First-principles data

formula; symmetry; system; theory; remark; result; experiment
ZrWN2O2; Pc; -; PET-MAD-S 1.6 (machine-learned potential); -; "shear modulus (Hill average) 93.95 GPa; Young's modulus (Hill average) 241.0 GPa"; -
In2GaSb3; P3m1; -; DFT (PBE); doubtful; density of states within about 0.4 eV of the Fermi level 0.066 states/eV per atom; -
In2GaSb2As; Cm; -; MACE-MPA-0 (machine-learned potential); -; formation energy -0.2 eV/atom; -
ordered PbGe0.5Sn0.5; R3m; antimony atom occupying a germanium lattice site, 14.3% Sb; rSCAN; -; density of states within about 0.4 eV of the Fermi level 0.201 states/eV per atom; -
ZrSnS2Te2; P3m1; -; PBE+D3(BJ); -; density of states within about 0.4 eV of the Fermi level 0.298 states/eV per atom; -
MgZnPI; P3m1; (11-20) surface, 8.5 Å film; MACE-MPA-0+D3(BJ) (machine-learned potential); -; surface energy 0.4 J/m2; -
NiZnSe2; R-3m; (11-20) surface, 3.6 Å film; DFT (PBE); -; work function 4.9 eV; -
Sr4Zr3SnO12; P4/m; -; DFT (PBE); -; highest zone-centre vibration of the computed cell 771.4 cm⁻¹; -
ordered In0.5Al0.5N; P3m1; (11-20) surface, 5.0 Å film; DFT (PBE); -; electron affinity 4.5 eV; -
TaWCo6; P-6m2; under +0.75% of biaxial strain in the (0001) plane; PBE+SOC; -; density of states within about 0.4 eV of the Fermi level 0.888 states/eV per atom; -
MnAu2; I4/mmm; (110) surface, 7.1 Å film; DFT (PBEsol); -; work function 4.8 eV; -
TaWMoS6; Cm; sheet, 1 layer; r²SCAN+D3(BJ); -; work function 5.9 eV; -
ordered Cs0.2K0.8; C2/m; -; PET-MAD-S 1.6 (machine-learned potential); -; volume 82 Å³/atom; -
Pt3Ni5Si8; Pm; neutral silicon vacancy (site 1 of 8), 32-atom cell; DFT (PBE); -; density of states within about 0.4 eV of the Fermi level 0.302 states/eV per atom; -
TiCoBi; F-43m; (110) surface, 8.4 Å film; DFT (r2SCAN); -; surface energy 1.5 J/m2; -
Sr2CN2Cl2; C2/m; (010) surface, 4.2 Å film; HSE06@PBE; -; electron affinity 1.7 eV; -
ordered Mg0.6Zn0.4O; I4/mmm; cadmium atom occupying a magnesium lattice site (site 1 of 2), 1 in 15; DFT (r2SCAN); -; substitution energy 4.1 eV; -
GeSi2N4; Imma; neutral silicon vacancy (6-fold site), 28-atom cell, from the pure elements; MACE-MPA-0 (machine-learned potential); -; formation energy 8.3 eV; -
PtCoGeSi; P4mm; (110) surface, 9.3 Å film; DFT (PBEsol); -; density of states within about 0.2 eV of the Fermi level 0.670 states/eV per atom; -
CuO; P4_2/mmc; (101) surface, 5.1 Å film; PBE+D3(BJ); -; work function 5.5 eV; CuO (tenorite, C2/c): work function = 5.3 eV
CoNiGeSi; P21; -; DFT (PBE); -; volume 12 Å³/atom; -
BaSrNb2O6; P4/mmm; neutral O vacancy (4-fold site), 30-atom cell; DFT (PBEsol); -; density of states within about 0.4 eV of the Fermi level 0.319 states/eV per atom; -
Ti2Ag; I4/mmm; Zn substituting for Ag, 1 in 9; SevenNet-l3i5 (machine-learned potential); -; substitution energy -0.2 eV; -
CuSe2; Pnnm; (010) surface, 6.1 Å film; DFT (r2SCAN); -; work function 5.3 eV; -